Compound, Space group, Case, Theory, Remark, Net magnetic moment [μB/atom]
Sr₂CuFeO₃S, P4/nmm, "(100) slab, 3.8-Å-thick slab", HSE03, doubtful: a reported test of magnetic order or of stability may not show what is said of it, 0.62
ZrCo₂Ni₄, I4/mmm, "(101) slab, 7.3-Å-thick slab", HSE, -, 0.82
Co₅Pd, P4/mmm, "(110) slab, 5.4-Å-thick slab", GGA-PBEsol, -, 1.54
CrSCl, Pmmn, "sheet, layer count 2", HSE12, -, 1.00